Crystal	Space group	System	Method	Remark	Result
CH3NCH on the (111) surface of molybdenum	-	-	optB88-vdW//rev-vdW-DF2	the same calculation in rev-vdW-DF2 missed its lab check	ΔEf (vs. CH4(g), NH3(g), H2(g)) 1.27 eV
vacuum-separated Hf0.5Zr0.5O2 (010) slab containing 3 cation layers and constructed from the monoclinic structure (space group P21/c)	-	alternately stacked hafnium and zirconium planes, uncoated	one-shot HSE06 on r2SCAN+rVV10 orbitals and geometries	not checked against measurements; it may have no barrier to the lower form; only metastable; the k-mesh can miss a band edge	IP (surface with the higher vacuum level) 8.41 eV; IP (surface with the lower vacuum level) 8.05 eV; electron affinity (EA) at the higher-vacuum-level face 3.14 eV; EEA on the low-vacuum-level side of the slab 2.78 eV; computed bandgap energy (counting any surface states) 5.27 eV
InGaZnO4	P2/m	interstitial Ga, with its cations ordered, net spin 1 μB at charge +2 and 0 μB at charge +1, in a metastable form at charge +2	DD-r2SCAN	one charge is never the lowest (negative U); the same atoms are lower as another defect	charge-state transition level (2+/+) referenced to the VBM 3.18 eV; charge-state transition level (2+/+) under the CBM 0.90 eV
α-cristobalite SiO2(101) with 4.9 single silanols per nm²	-	etch step (*O)2SiF2 + HF(g) → (*O)SiF3 + *OH (HF breaking the Si-O back bond, with a neighbouring group of the surface as the proton's relay; once the site has reacted with 1 HF), 1.63 nm² cell	r2SCAN+rVV10	this method missed its lab check on barriers	activation energy Ea, referenced to the adsorbed state 1.58 eV; ΔETS (relative to the separated reactants) 0.95 eV; reverse barrier 1.43 eV
4H-SiC	P63mc	B on C's site next to N on C's site, 4H polytype, charge +1, spin 1/2, on the hexagonal site of C and the quasi-cubic site of C, about C1 symmetry, nucleus: B with 4 Si at 1.92 to 2.00 Å, part of the defect and with the most spin	HSE06	in a test radical the isotropic part was over 25% off the all-electron value	boron-11 hyperfine tensor eigenvalue closest to zero -14.5 MHz; intermediate-magnitude principal value of A(¹¹B) -15.1 MHz; largest-magnitude principal value of A(¹¹B) 54.4 MHz; core polarisation term of the ¹¹B isotropic HFCC -30.0 MHz
a bilayer of α-In2Se3-type Ga2S3 (fourfold side down) midway between AbBcA BcCaB and AbBcA CaAbC stacking	-	sites lettered from the bottom, anions in capitals	LDA	not checked against measurements	energy relative to AbBcA BcCaB stacking 16.64 meV per unit cell; d_int (distance between the layers' facing atomic planes) 3.130 Å; ΔV (top vacuum − bottom vacuum) -2949.6 mV
Ti-doped monoclinic ZrO2 (P21/c) with 6.25% of cation sites substituted	-	no applied stress, one SQS realization with cell contents Zr30Ti2O64	LDA	not checked against measurements	minimum pseudocubic lattice parameter 5.065 Å; intermediate pseudocubic lattice constant 5.162 Å; maximum pseudocubic lattice parameter 5.228 Å
non-crystalline Ga-Zn oxide of metal composition Ga:Zn = 1:1	-	Ga atom (neighbours O at 1.80, 1.82 and 1.84 Å; nearest metal Zn at 2.77 Å; 1.89 Å from the defect) with the most spin in its sphere at an O vacancy (charge +1; the missing O was bonded to 2 Ga and 2 Zn; nearest metals Ga at 1.9 Å, Zn at 1.9 Å, Zn at 2.5 Å, Zn at 3.0 Å and Ga at 3.1 Å)	r2SCAN	a learned potential made the glass; this form is never the stable one in HSE06	s-orbital spin population in the atom's PAW sphere 0.050 electrons; on-site p spin magnetisation within the PAW radius 0.062 electrons; nd↑ − nd↓ in the atom's PAW sphere 0.016 electrons
a-InGaZnO (In:Ga:Zn = 5:1:3)	-	In atom (bonded to 6 O; 2.93 Å from the defect) at interstitial H (charge -1; as a hydroxyl; nearest metals Zn at 2.4 Å, In at 2.5 Å, In at 2.6 Å, In at 2.9 Å and In at 3.1 Å)	LAK on r2SCAN geometries	such values missed their lab check, which had only other elements; a learned potential made the glass; it may ionize in a larger cell; metals trap two of the electrons, and in HSE06 such forms are almost never as stable as charge +1; includes a lasting rearrangement of the glass	C_Q(¹¹⁵In) 115 MHz
wurtzite ZnO	P63mc	H migration by the interstitial mechanism, path: the lowest for long-range travel, charge +1	PBEsol	a rival form or path lies close; not checked against measurements	migration volume ΔVm = ∂Em/∂P -5.0 Å³; dE_m/dε for in-plane biaxial strain, (001) plane (ε > 0 in tension) -9 meV/%; min. dE_m/dε over orientations (uniaxial stress ∥ [100], tensile ε > 0) -7 meV/%; upper limit over orientations of the slope of hopping barrier versus tensile strain, uniaxial loading along [100] 0 meV/%
Al2O3 on SiO2 (both amorphous)	-	O atom (bonded to 1 Si at 1.61 Å and 1 Al at 1.72 Å with an angle of 124°; 0.2 Å into the amorphous SiO2 from the interface) in a stack	HSE06	one small model of the interface	q_O (IAO, ground state) -0.93 e
Cu2O(100) with 5.6 bridging OH per nm² (a model of copper's native oxide) versus amorphous SiO2 with 4.1 OH per nm²	-	initial uptake of dichlorobis(cyclopentadienyl)hafnium with no inhibitor, precursor at 10 Pa	transition-state theory on r2SCAN+rVV10 (no better than guessing on published processes)	this method missed its lab check on sticking probabilities; first steps on ideal surfaces, not a film's selectivity; one patch of a glass that a learned potential made; the limits are for a further step that takes 1 s or no time; the reference surface relaxed to a lower form; the slab has a lower form; this approach missed its lab check on selectivity; uptake on SiO2 may be too low	lower-bound estimate of the decadic logarithm of the uptake-rate ratio of oxidised Cu to SiO2 at 150 °C 0.0; upper limit of the common logarithm of the ratio of the uptake rate on oxidized copper to that on SiO2 at 150 °C 2.0